wurtzite zinc sulfide in P6$_3$mc, No. 186, ε$_{biax}$ = +2.25% in the (0001) plane, all other strains zero | DFT (LDA) | strain energy E$_s$ 10.73 meV per atom | avg. in-plane stress (+ = tension) 4.143 GPa
B$_2$Co$_2$La in I4/mmm, No. 139, +1% axial strain in the [001] direction | CHGNet 0.3.0 (machine-learned potential) | strain energy E$_s$ 0.537 meV per atom | applied uniaxial stress (σ > 0 for tension) 1.254 GPa
zinc telluride (ZnTe) in F-43m, No. 216, (001) biaxial strain, ε = -1% | PET-OMAD-S (machine-learned potential) | strain energy E$_s$ 1.156 meV per atom | avg. in-plane stress (+ = tension) -0.664 GPa
NaYSe2 in R-3m, -2.4% biaxial strain in the (0001) plane | PET-OMAD-S (machine-learned potential) | strain energy E$_s$ 8.641 meV per atom | avg. in-plane stress (+ = tension) -2.343 GPa
fcc La in Fm-3m, +2% biaxial strain in the (001) plane | DFT-r2SCAN (remark: doubtful) | strain energy E$_s$ 2.629 meV per atom
zinc-blende indium phosphide in F-43m, No. 216, (111) biaxial strain, ε = -1.5% | DFT-PBE | strain energy E$_s$ 5.511 meV per atom | avg. in-plane stress (+ = tension) -2.068 GPa
potassium tetrabromopalladate(II) (K$_2$PdBr$_4$) in P4/mmm, No. 123, +3% strain along [001], no Poisson relaxation | DFT-r2SCAN | strain energy E$_s$ 1.770 meV per atom | applied uniaxial stress (σ > 0 for tension) 0.604 GPa
RuO2 in P42/mnm, +3% biaxial strain in the (001) plane, other dimensions held | GFN1-xTB (tight binding) | strain energy E$_s$ 22.01 meV per atom | avg. in-plane stress (+ = tension) 9.830 GPa
wurtzite aluminum nitride in P6$_3$mc, No. 186, ε$_{biax}$ = +1% in the (0001) plane, all other strains zero | MEAM (force field) | strain energy E$_s$ 3.374 meV per atom | avg. in-plane stress (+ = tension) 5.035 GPa
O3-NaO$_2$Rh, (0001) biaxial strain, ε = -3% | PET-OMat-S (machine-learned potential) | strain energy E$_s$ 18.80 meV per atom | avg. in-plane stress (+ = tension) -9.380 GPa
sodium telluride (Na$_2$Te) in Fm-3m, No. 225, +1.6% axial strain in the [110] direction | rev-vdW-DF2 | strain energy E$_s$ 0.526 meV per atom | applied uniaxial stress (σ > 0 for tension) 0.481 GPa
tetragonal yttrium dicarbide, [001], [100] shear strain component = +0.75% | MACE-MPA-0 (machine-learned potential) | strain energy E$_s$ 0.018 meV per atom | shear stress σ$_s$ 0.057 GPa
zinc-blende CdTe in F-43m, +1% biaxial strain in the (001) plane | DFT-PBEsol | strain energy E$_s$ 0.685 meV per atom | avg. in-plane stress (+ = tension) 0.392 GPa
K2PtBr4 in P4/mmm, +2% biaxial strain in the (001) plane, other dimensions held | DFT-PBEsol | strain energy E$_s$ 2.293 meV per atom | avg. in-plane stress (+ = tension) 0.580 GPa
SiSn in P63mc, +0.75% biaxial strain in the (0001) plane | DFT (LDA) | strain energy E$_s$ 1.474 meV per atom | avg. in-plane stress (+ = tension) 1.188 GPa
carbon (C) in R-3m, No. 166, (0001) biaxial strain, ε = -3% | rev-vdW-DF2 | strain energy E$_s$ 67.86 meV per atom | avg. in-plane stress (+ = tension) -42.41 GPa
zincite (zinc oxide), (0001) biaxial strain, ε = -2.4% | DFT-PBE | strain energy E$_s$ 9.804 meV per atom | avg. in-plane stress (+ = tension) -5.245 GPa
cubic gallium arsenide, (111) biaxial strain, ε = -1.5% | bond-order (force field) | strain energy E$_s$ 5.061 meV per atom | avg. in-plane stress (+ = tension) -2.420 GPa
magnesium aluminate spinel in Fd-3m, No. 227, (001) biaxial strain, ε = -4.5% | DFT-PBEsol | strain energy E$_s$ 33.71 meV per atom | avg. in-plane stress (+ = tension) -13.06 GPa
HfPtSi in F-43m, No. 216, (111) biaxial strain, ε = +0.75% | RPBE | strain energy E$_s$ 1.841 meV per atom | avg. in-plane stress (+ = tension) 2.046 GPa
CdMgS$_2$ in P-4m2, No. 115, (001) biaxial strain, ε = +1% | PBEsol+D3 | strain energy E$_s$ 0.615 meV per atom | avg. in-plane stress (+ = tension) 0.436 GPa
germanium carbide (GeC) in R-3m, No. 166, +2% axial strain in the [1-100] direction | PET-MAD-S 1.6 (machine-learned potential) | strain energy E$_s$ 5.126 meV per atom | applied uniaxial stress (σ > 0 for tension) 6.517 GPa
zinc-blende ZnSe in F-43m, No. 216, (001) biaxial strain, ε = +2% | AM05 | strain energy E$_s$ 3.841 meV per atom | avg. in-plane stress (+ = tension) 1.290 GPa
B1 titanium carbide, -1.5% axial strain in the [111] direction | GFN1-xTB (tight binding) | strain energy E$_s$ 2.443 meV per atom | applied uniaxial stress (σ > 0 for tension) -5.358 GPa